Q: What does optB86b-vdW give for an antiparallel bilayer of MgBr2 sliding from AbC AcB to AbC BaC stacking (sites lettered from the bottom, anions in capitals) (remark: not checked against measurements; sensitive to the choice of valence shells)?
A: The shear domain wall energy γDW from the Frenkel-Kontorova model is 0.411 eV/nm, the tensile domain wall energy (Frenkel-Kontorova model) is 0.670 eV/nm and the tensile DW width (FK model) is 5.69 nm.

Q: What does r²SCAN+rVV10 give for a two-layer MoSSe stack with atomic planes S, Mo, Se, Se, Mo, S from bottom to top, under interlayer sliding from AbA BcB into AbA CaC stacking (under a vertical pressure of 2 GPa, sites lettered from the bottom, anions in capitals) (remark: not checked against measurements)?
A: The shear domain wall energy γDW from the Frenkel-Kontorova model is 1.140 eV/nm, the tensile domain wall energy (Frenkel-Kontorova model) is 1.846 eV/nm and the tensile DW width (FK model) is 5.18 nm.

Q: What does LDA give for a bilayer of HfSSe (S-Hf-Se from the bottom) on HfSSe (Se-Hf-S from the bottom) sliding from AcB CaB to AcB AbC stacking (sites lettered from the bottom, anions in capitals) (remark: not checked against measurements)?
A: The shear domain wall energy γDW from the Frenkel-Kontorova model is 0.603 eV/nm, the tensile domain wall energy (Frenkel-Kontorova model) is 0.949 eV/nm and the tensile DW width (FK model) is 7.74 nm.

Task: estimate the rev-vdW-DF2 result for a two-layer WSSe stack with atomic planes Se, W, S, S, W, Se from bottom to top, under interlayer sliding from AbA BcB into AbA CaC stacking (at -2% biaxial strain, sites lettered from the bottom, anions in capitals) (remark: not checked against measurements; sensitive to the choice of valence shells).
Answer: shear domain wall energy γDW from the Frenkel-Kontorova model 1.047 eV/nm, tensile domain wall energy (Frenkel-Kontorova model) 1.642 eV/nm and tensile DW width (FK model) 6.83 nm